Simulation summary

Cu2Ni in C2/m was studied in MACE-MPA-0 (machine-learned potential), where its volume equals 11.6 Å³/atom.

Within DFT (PBE), the (110) surface of WMoGe2Si2 in P4mm (4.6 Å film) is found to have a mean distance to the nearest neighbour of 2.555 Å, a distance between the film's outermost nuclei of 3.208 Å and a shortest distance between two atoms of 2.503 Å.